Crystal	Space group	Case	Theory	Remark	Result
wz-CoO(0001) with 5.7 bridging OH nm⁻², as a model of the native oxide on cobalt	-	reaction MoOF4 → MoOF3* + F*, surface cell area 1.40 nm²	optB88-vdW//r²SCAN+rVV10	r2SCAN+rVV10 missed its lab check on barriers; a higher saddle may lie on the way; other bonds change too; this method nearly closes the oxide's gap	transition-state energy relative to the separated reactants -2.08 eV
alpha-Si3N4	P31c	La on Si's site, on the 6c site with 4 N neighbours at a mean 1.74 Å	r²SCAN with HSE06 band edges	less sure for a partly filled d or f shell; a charge may not be stable; an unsure finite-size correction; the carriers may be the host's own; the host's gap may be too narrow; this method missed its lab check	(3+/2+) charge transition level above the VBM 0.20 eV; (3+/2+) charge transition level below the CBM 5.93 eV
gas-phase reaction Ir(MeCp)(chd) → Ir(MeCp) + chd	-	chd: 1,3-cyclohexadiene	a collision-limit estimate on ωB97M-V//PBE0-D3(BJ)	not checked against measurements	upper bound on log10(k∞/s⁻¹) at 200 °C -29.1; upper bound on log10(k∞/s⁻¹) at 300 °C -20.3; upper bound on log10(k∞/s⁻¹) at 400 °C -14.2
bixbyite In₂O₃	No. 206	Auᵢ migration, path: the lowest for long-range travel, charge +3	r2SCAN meta-GGA	not checked against measurements	migration barrier at a hydrostatic volumetric strain of -1.5% 1.409 eV; migration barrier at a hydrostatic volumetric strain of +1.5% 1.394 eV; E_m at -2% biaxial (001) in-plane strain, most favourable orientation 1.370 eV; E_m at +2% biaxial (001) in-plane strain, most favourable orientation 1.323 eV; E_m under [110] uniaxial stress at -1% strain (most favourable orientation) 1.392 eV; E_m under [110] uniaxial stress at +1% strain (most favourable orientation) 1.402 eV
amorphous Al₂O₃ surface with an OH density of 7.2 nm⁻²	-	reaction O-H* + MoCp2H2 → O-MoH(C5H5)2* + H2 (MoCp2H2 = bis(cyclopentadienyl)dihydridomolybdenum), at a gas pressure of 10 Pa, in a 1.11 nm² simulation cell	transition-state theory on HSE06-D3(BJ)//r²SCAN+rVV10	r2SCAN+rVV10 missed its lab check on sticking probabilities; one patch of a glass that a learned potential made; the slab has a lower form; with estimated vibrations	lg(r_net / s⁻¹) per site, competing pathways excluded, T = 150 °C -18.9; lg(r_net / s⁻¹) per site, competing pathways excluded, T = 250 °C -15.2; lg(r_net / s⁻¹) per site, competing pathways excluded, T = 350 °C -12.9; lg(r_net / s⁻¹) per site, competing pathways excluded, T = 450 °C -11.2
the gas-phase dissociation Ru(allyl)2(cod) → Ru(allyl)2 + cod	-	cod: 1,5-cyclooctadiene	B2GP-PLYP-D3(BJ)//ωB97X-D3(BJ)	not checked against measurements; a ground state's spin is unsure	bond dissociation energy at 0 K 2.84 eV
Si nitride Si-N scission by HF (Si(NH₂)₃-N(SiH₃)₂ cluster, aqueous phase)	-	associative pathway, 3 additional explicit waters, etchant concentration 1 mol/L	ωB97M-V/SMD//B3LYP-D4	this method missed its lab check	electronic energy of INT3 (adduct) relative to the separated reactants -132.7 kJ/mol; electronic energy of the fourth transition state relative to the separated reactants (2 H transfers) -50.4 kJ/mol; electronic energy change from the separate reactants to the fourth intermediate (adduct) -73.0 kJ/mol; ΔE_el(TS5, Si–N cleavage) vs. separated reactants -69.1 kJ/mol; electronic energy of the product complex relative to the isolated reactants -141.8 kJ/mol
zinc-blende InAs	No. 216	F interstitial (Fᵢ), defects of charge -1, ignoring scattering from mobile carriers	PBEsol (partly with r²SCAN force constants) + T-matrix and Boltzmann transport	the same calculation in r2SCAN missed its lab check on dopants that give free carriers; the defect's scattering is probably a little low; the host's gap nearly or wholly closes in this functional	defect concentration giving Δκ_L/κ_L,0 = −10% at 300 K 2e+19 cm^-3; defect concentration giving Δκ_L/κ_L,0 = −50% at 300 K 4e+20 cm^-3